the copper vanadium oxide Cu3VO6 (space group No. 36) was studied in r2SCAN meta-GGA, where its shear modulus equals 33 GPa and its modulus of elasticity equals 83 GPa.
Within r2SCAN meta-GGA, Co21Ge2B6 (space group No. 225) is found to have a shear modulus of 88 GPa and a modulus of elasticity of 236 GPa.
Rh7WSe36Cl24 (space group P1) was studied in r²SCAN+rVV10, where its shear modulus equals 9 GPa and its modulus of elasticity equals 23 GPa.
Within r2SCAN meta-GGA, Ti7PtAl24 intermetallic (space group No. 123) is found to have a shear modulus of 86 GPa and a modulus of elasticity of 207 GPa.